Simulation summary

rev-vdW-DF2 run on Ti₂Ru₃Ga (P3̄m1, no. 164), germanium substituting for gallium, 1 in 6 (remark: doubtful: it includes the strain energy of another functional's geometry) finished: substitution energy = -0.09 eV
DFT (PBEsol) run on MoSTe, W substituting for Mo (8-fold site) in a sheet, 1 in 12 finished: substitution energy = 0.44 eV
MACE-MPA-0 (machine-learned potential) run on IrGe₄ (P3₁21, no. 152), arsenic substituting for germanium (site 2 of 3), 1 in 24 finished: substitution energy = 0.02 eV
DFT (PBEsol) run on RuCu₃Al₆ (P3m1, no. 156), iron substituting for aluminum (site 3 of 6), 1 in 24 finished: substitution energy = 1.67 eV
r2SCAN-L run on BaSr4InAl5 (P-6m2), Sn substituting for Al (3-fold site), 1 in 20 (remark: doubtful: it includes the strain energy of another functional's geometry) finished: substitution energy = -0.68 eV
DFT (PBEsol) run on Cd₂Hg₃S₃Se₂ (Imm2, no. 44), antimony substituting for selenium (site 2 of 2), 1 in 6 (remark: doubtful) finished: substitution energy = 1.79 eV
DFT (r2SCAN) run on Mg2Zn6S7Se (Pm), As substituting for S (site 1 of 7), 1 in 14 finished: substitution energy = 2.69 eV
DFT (PBEsol) run on Fe2Rh6B (Fm-3m), Al substituting for B, 1 in 4 finished: substitution energy = 3.97 eV
vdW-DF-C09 run on MoPd₉Ag₂ (P4/mmm, no. 123), cadmium substituting for silver, 1 in 4 (remark: doubtful: it includes the strain energy of another functional's geometry) finished: substitution energy = -0.99 eV
hybrid DFT (HSE06) run on hexagonal TaB₂, vanadium substituting for tantalum, 1 in 8 (remark: doubtful: it includes the strain energy of another functional's geometry) finished: substitution energy = -0.11 eV
DFT (r2SCAN) run on L12 TaRh₃, bismuth substituting for tantalum, 1 in 8 finished: substitution energy = 2.60 eV
PET-MAD-S 1.6 (machine-learned potential) run on tetragonal Cu₂CdGeSe₄, antimony substituting for germanium, 1 in 4 finished: substitution energy = 1.06 eV
DFT (PBEsol) run on TeO₃ (R3̄c, no. 167), rhodium substituting for tellurium, 1 in 8 finished: substitution energy = 2.88 eV
PBEsol+D3(BJ) run on CuHg₂BSe₄ (I4̄, no. 82), zinc substituting for boron, 1 in 5 (remark: doubtful: it includes the strain energy of another functional's geometry) finished: substitution energy = -0.55 eV
r2SCAN+D3(BJ)-ATM run on Ti₃Se₄ (P6₃/m, no. 176), carbon substituting for selenium (6-fold site), 1 in 16 finished: substitution energy = 2.20 eV
DFT (PBEsol) run on MgHfPd2 (Fm-3m), Ti substituting for Hf, 1 in 8 finished: substitution energy = 0.41 eV